DFT results

Compound	Space group	Case	Theory	Remark	Result
β-Ga2O3	C2/m	Li on Ga's site next to Si on Ga's site, in its lowest form at each charge	HSE06 hybrid DFT	the supercell may bias an open shell's anisotropy; not checked against measurements	dE_f/dε for biaxial strain in the (001) plane, tension positive, q = 0 -2 meV/%; dE_f/dε (uniaxial stress ∥ [100], tensile ε > 0, q = 0) -26 meV/%
α-Al2O3	R-3c	Ca on Al's site next to Y on Al's site, in its lowest form at each charge	HSE06 hybrid DFT	the supercell may bias an open shell's anisotropy; not checked against measurements	dE_f/dε for biaxial strain in the (001) plane, tension positive, q = 0 -776 meV/%; dE_f/dε for uniaxial stress ∥ [100] (ε > 0 in tension, q = 0, min. over orientations) -312 meV/%; highest slope of formation energy vs. tensile strain among defect orientations, uniaxial stress along [100], charge 0 -245 meV/%
monoclinic O2Zr	-	(Cl_O–Mg_Zr) defect complex, lowest-energy configuration for each charge state	HSE06 hybrid DFT	the supercell may bias an open shell's anisotropy; unreliable, as a carrier is only weakly bound; not checked against measurements	biaxial strain coefficient of the formation energy ((001) plane, tensile strain positive) in charge state -2, Fermi energy at the valence-band maximum -216 meV/%; strain sensitivity of the charged-state formation energy at the VBM, q = -2, uniaxial tensile stress along [100], signed per unit tensile strain -117 meV/%
MgO	-	Re_Mg center, lowest-energy configuration for each charge state	r2SCAN meta-GGA	the supercell may bias an open shell's anisotropy; not checked against measurements	lowest (most negative or least positive) strain derivative of the formation energy among defect orientations, (001) biaxial tension, q = 0 -63 meV/%; upper bound over defect orientations of the formation energy change per unit tensile biaxial strain in the (001) plane, defect charge 0 -30 meV/%; dE_f/dε for uniaxial stress ∥ [110] (ε > 0 in tension, q = 0, min. over orientations) -30 meV/%; highest slope of formation energy vs. tensile strain among defect orientations, uniaxial stress along [110], charge 0 -14 meV/%
beta-N4Si3	-	(Si_N–Ti_Si) defect complex, lowest-energy configuration for each charge state	HSE06 hybrid DFT	the spin is unsure; the supercell may bias an open shell's anisotropy; not checked against measurements	biaxial strain coefficient of the formation energy ((001) plane, tensile strain positive) in charge state +2, Fermi energy at the valence-band maximum -167 meV/%; rate of change of the formation energy with uniaxial-stress tensile strain along [100], q = +2, Fermi energy at the valence band edge, lowest value over orientations -110 meV/%; formation energy change per unit tensile strain under [100] uniaxial stress, highest value over orientations, q = +2, EF at the valence band maximum 66 meV/%
α-quartz GeO2	P3_121, trigonal	(Al_Ge–Al_Ge) defect complex, lowest-energy configuration for each charge state	DD-r2SCAN	the supercell may bias an open shell's anisotropy; not checked against measurements	biaxial strain coefficient of the formation energy ((001) plane, tensile strain positive) in charge state -1, Fermi energy at the valence-band maximum -44 meV/%; rate of change of the formation energy with uniaxial-stress tensile strain along [100], q = -1, Fermi energy at the valence band edge, lowest value over orientations -25 meV/%; formation energy change per unit tensile strain under [100] uniaxial stress, highest value over orientations, q = -1, EF at the valence band maximum -8 meV/%
rhombohedral AlLaO3	R-3c, rhombohedral	(Ca_La–F_O) defect complex, lowest-energy configuration for each charge state	DD-r2SCAN	rough, as the host's stress is far from linear; the supercell may bias an open shell's anisotropy; depends on the cell's size; not checked against measurements	biaxial strain coefficient of the formation energy ((001) plane, tensile strain positive) in charge state +1, Fermi energy at the valence-band maximum 170 meV/%; rate of change of the formation energy with uniaxial-stress tensile strain along [100], q = +1, Fermi energy at the valence band edge, lowest value over orientations 2 meV/%; formation energy change per unit tensile strain under [100] uniaxial stress, highest value over orientations, q = +1, EF at the valence band maximum 89 meV/%
alpha-quartz O2Si	-	(Zr_Si–v_Si) defect complex, lowest-energy configuration for each charge state	r2SCAN meta-GGA	the supercell may bias an open shell's anisotropy; depends on the cell's size; not checked against measurements	biaxial strain coefficient of the formation energy ((001) plane, tensile strain positive) in charge state -1, Fermi energy at the valence-band maximum -30 meV/%; rate of change of the formation energy with uniaxial-stress tensile strain along [100], q = -1, Fermi energy at the valence band edge, lowest value over orientations -71 meV/%; formation energy change per unit tensile strain under [100] uniaxial stress, highest value over orientations, q = -1, EF at the valence band maximum 86 meV/%
polar orthorhombic HfO2	Pca2_1, orthorhombic	(N_O–Sc_Hf) defect complex, lowest-energy configuration for each charge state	r2SCAN meta-GGA	the supercell may bias an open shell's anisotropy; not checked against measurements	biaxial strain coefficient of the formation energy ((001) plane, tensile strain positive) in charge state +3, Fermi energy at the valence-band maximum -138 meV/%; strain sensitivity of the charged-state formation energy at the VBM, q = +3, uniaxial tensile stress along [100], signed per unit tensile strain -63 meV/%
ordered Hf0.5Zr0.5O2	Pc, monoclinic	(Al_Hf–Ti_Hf) defect complex, ordered alloy, lowest-energy configuration for each charge state	r2SCAN meta-GGA	the pair may not be bound; the supercell may bias an open shell's anisotropy; not checked against measurements	biaxial strain coefficient of the formation energy ((001) plane, tensile strain positive) in charge state -3, Fermi energy at the valence-band maximum -41 meV/%; strain sensitivity of the charged-state formation energy at the VBM, q = -3, uniaxial tensile stress along [100], signed per unit tensile strain 15 meV/%
cubic Sc2O3	Ia-3	F on O's site next to Zr on Sc's site, in its lowest form at each charge	HSE06 hybrid DFT	the supercell may bias an open shell's anisotropy; not checked against measurements	minimum dE_f/dε over defect orientations for biaxial tensile strain in the (001) plane, q = +1, EF at the VBM -72 meV/%; maximum dE_f/dε over defect orientations for biaxial tensile strain in the (001) plane, q = +1, EF at the VBM -61 meV/%; rate of change of the formation energy with uniaxial-stress tensile strain along [110], q = +1, Fermi energy at the valence band edge, lowest value over orientations -38 meV/%; formation energy change per unit tensile strain under [110] uniaxial stress, highest value over orientations, q = +1, EF at the valence band maximum -14 meV/%
Cu2O	Pn-3m	Zn on Cu's site next to Zn on Cu's site, in its lowest form at each charge	HSEsol	the supercell may bias an open shell's anisotropy; not checked against measurements	minimum dE_f/dε over defect orientations for biaxial tensile strain in the (001) plane, q = +1, EF at the VBM -35 meV/%; maximum dE_f/dε over defect orientations for biaxial tensile strain in the (001) plane, q = +1, EF at the VBM 8 meV/%; rate of change of the formation energy with uniaxial-stress tensile strain along [110], q = +1, Fermi energy at the valence band edge, lowest value over orientations -16 meV/%; formation energy change per unit tensile strain under [110] uniaxial stress, highest value over orientations, q = +1, EF at the valence band maximum 2 meV/%
rutile O2Sn	-	(In_Sn–In_Sn) defect complex, lowest-energy configuration for each charge state	HSEsol	the supercell may bias an open shell's anisotropy; not checked against measurements	biaxial strain coefficient of the formation energy ((001) plane, tensile strain positive) in charge state -1, Fermi energy at the valence-band maximum -142 meV/%; rate of change of the formation energy with uniaxial-stress tensile strain along [100], q = -1, Fermi energy at the valence band edge, lowest value over orientations -30 meV/%; formation energy change per unit tensile strain under [100] uniaxial stress, highest value over orientations, q = -1, EF at the valence band maximum -27 meV/%
hafnon (HfO4Si)	-	(B_Si–N_O) defect complex, lowest-energy configuration for each charge state	DD-r2SCAN	the supercell may bias an open shell's anisotropy; not checked against measurements	biaxial strain coefficient of the formation energy ((001) plane, tensile strain positive) in charge state -1, Fermi energy at the valence-band maximum 43 meV/%; rate of change of the formation energy with uniaxial-stress tensile strain along [100], q = -1, Fermi energy at the valence band edge, lowest value over orientations -5 meV/%; formation energy change per unit tensile strain under [100] uniaxial stress, highest value over orientations, q = -1, EF at the valence band maximum 45 meV/%
cubic In2O3	-	(Zr_In–O_i) defect complex, lowest-energy configuration for each charge state	r2SCAN meta-GGA	the pair may not be bound; the supercell may bias an open shell's anisotropy; not checked against measurements	minimum dE_f/dε over defect orientations for biaxial tensile strain in the (001) plane, q = +2, EF at the VBM -132 meV/%; maximum dE_f/dε over defect orientations for biaxial tensile strain in the (001) plane, q = +2, EF at the VBM -66 meV/%; rate of change of the formation energy with uniaxial-stress tensile strain along [110], q = +2, Fermi energy at the valence band edge, lowest value over orientations -68 meV/%; formation energy change per unit tensile strain under [110] uniaxial stress, highest value over orientations, q = +2, EF at the valence band maximum -12 meV/%
sinoite (N2OSi2)	-	(Al_Si–Al_Si) defect complex, lowest-energy configuration for each charge state	DD-r2SCAN	the supercell may bias an open shell's anisotropy; not checked against measurements	biaxial strain coefficient of the formation energy ((001) plane, tensile strain positive) in charge state +1, Fermi energy at the valence-band maximum -136 meV/%; strain sensitivity of the charged-state formation energy at the VBM, q = +1, uniaxial tensile stress along [100], signed per unit tensile strain -66 meV/%